DFT results

LiC$_{6}$ in No. 191; r2SCAN; exothermicity of the reaction with Mg(s): 0.00 eV per Mg atom; relative mass increase Δm/m$_{0}$ for the first Mg uptake step: 0.0 %
ZrAl$_{3}$ in No. 194; r2SCAN; exothermicity of the reaction with Mg(s): 0.00 eV per Mg atom; relative mass increase Δm/m$_{0}$ for the first Mg uptake step: 0.0 %